Task: estimate the HSE06+D3(BJ) result for a two-dimensional structure of palladium tin selenide PdSnSe4 [P2/m, monoclinic] (2 layers thick).
Answer: ionization potential 6.0 eV

Task: estimate the SOGGA result for the (010) facet of strontium gold tin selenide SrAu2SnSe4 [I222, orthorhombic] (thickness t = 15.8 Å).
Answer: ionization potential 5.3 eV

Q: What does r2SCAN+rVV10 give for the (110) facet of lanthanum titanium oxide La2Ti2O7 [C2/m, monoclinic] (thickness t = 5.8 Å)?
A: The ionization potential is 6.3 eV.

Q: What does HLE16 give for the (010) surface of Si [P21/m] (5.8 Å film, hydrogen-capped)?
A: The ionization potential is 6.7 eV.

Q: What does HSE06 give for the Pb4SnSSe4 (100) surface [I4/m, tetragonal] (thickness t = 9.5 Å)?
A: The ionization potential is 4.8 eV.

Task: estimate the r²SCAN result for the (100) facet of lanthanum tin selenide La2SnSe5 [Pbam, orthorhombic] (thickness t = 8.1 Å).
Answer: ionization potential 6.1 eV

Task: estimate the PBEsol result for the (11-20) surface of LaIrSbO6 [P312] (5.3 Å film).
Answer: ionization potential 5.6 eV

Task: estimate the LDA result for the (110) facet of cesium rubidium telluride CsRbTe3 [Cmc2_1, orthorhombic] (thickness t = 6.8 Å).
Answer: ionization potential 4.1 eV